1. CaSeO4 [I41/amd]: DFT-HSE06 calculated band gap 5.84 eV
2. CrPt6Cu [#123]: DFT-r2SCAN nearest neighbours (Cr–Pt) 2.74 Å, nearest neighbours (Pt–Cu) 2.74 Å, nearest neighbours (Pt–Pt) 2.74 Å